DFT results

| Crystal | Space group | System | Functional | Result |
|---|---|---|---|---|
| ordered BiAsSe1.5Te1.5 | Cm | at the lattice parameters of Bi2Sb2Se3Te3 | PBE+D3(BJ) | average nearest-neighbor distance ⟨d_NN⟩ 2.714 Å; mean first-shell distance at the As site 2.754 Å |
| ordered MoSe0.5S1.5 | - | two-dimensional structure, ε_xx = +2.4%, other strain components zero, x ∥ shortest lattice vector | LDA | electron band mass 0.45 mₑ |
| Mg3GaAs | Pm-3m | - | r²SCAN | ΔE_f 0.03 eV per atom |
| Bi2Te3 | - | two-dimensional structure | PBE | average nearest-neighbor distance ⟨d_NN⟩ 3.119 Å; height difference Δz between the highest and lowest atoms 7.569 Å; unit cell dimension a 4.419 Å; mean first-shell distance at the Te site 3.179 Å |
| LiGaAsCl | I2_12_12_1 | biaxially strained by +1% in the (010) plane | PBEsol | E_strained − E_unstrained 0.529 meV per atom; mean in-plane stress σ_∥ (positive = tensile) 0.424 GPa |
| Pd6MoSi6 | P6/mmm | - | PBEsol | cell volume per atom 14.5 Å³/atom |
| V2Co2O3F9 | C2 | - | r²SCAN | largest local magnetic moment (spin contribution) 3.040 μB |
| NbWSe3Te | P3m1 | biaxially strained by +2.25% in the (0001) plane | PBE+D3(BJ) | unit cell dimension a 3.463 Å; c-axis lattice parameter 12.87 Å; theoretical density 7.972 g/cm^3; average nearest-neighbor distance ⟨d_NN⟩ 2.609 Å; shortest center-to-vertex distance in the Nb coordination polyhedron 2.577 Å; longest Nb–neighbour distance in the first coordination sphere 2.781 Å |